Nb5Ir4Pd in P4/mmm by DFT (LDA) => density of states within about 0.2 eV of the Fermi level 0.826 states/eV per atom
Ca2Au2AsSb in P3m1, No. 156, +3% biaxial strain in the (0001) plane, other dimensions held by DFT-HSE06 => density of states within about 0.2 eV of the Fermi level 0.044 states/eV per atom
Pd5Au in C2/m by DFT-PBEsol => density of states within about 0.2 eV of the Fermi level 1.853 states/eV per atom
Co2S in Cmcm, at 8 GPa by r2SCAN+D3(BJ) => density of states within about 0.2 eV of the Fermi level 0.795 states/eV per atom
Na2MoF6 in P-31m by DFT (LDA) => density of states within about 0.2 eV of the Fermi level 0.882 states/eV per atom, spin polarisation near the Fermi level 100 %, largest spin moment on one atom 1.610 μB
IrAl8 in I4/mmm, No. 139, at 5 GPa by mBEEF => density of states within about 0.2 eV of the Fermi level 0.400 states/eV per atom
Mn2Pb in P-62m by DFT-r2SCAN => density of states within about 0.2 eV of the Fermi level 0.645 states/eV per atom, spin polarisation near the Fermi level -36.60 %, largest spin moment on one atom 3.664 μB
Lu2BiO2 in I4/mmm, at 2.5 GPa by OFR2 => density of states within about 0.2 eV of the Fermi level 0.110 states/eV per atom
Ca2VO4 in I4/mmm, No. 139, on the lattice of Sr2VO4 by DFT-PBEsol => density of states within about 0.2 eV of the Fermi level 0.311 states/eV per atom, spin polarisation near the Fermi level 83.61 %, largest spin moment on one atom 0.606 μB
Ti4Mo in I4/m, No. 87, +0.5% uniaxial strain along [100] by DFT-r2SCAN => density of states within about 0.2 eV of the Fermi level 1.482 states/eV per atom, energy relative to the unstrained cell -0.141 meV/atom, uniaxial stress, positive in tension 0.008 GPa
AgCuBi in I4/mmm, No. 139 by TPSS => density of states within about 0.2 eV of the Fermi level 0.435 states/eV per atom
Hf4InGa in Cmmm, No. 65 by GAM => density of states within about 0.2 eV of the Fermi level 0.404 states/eV per atom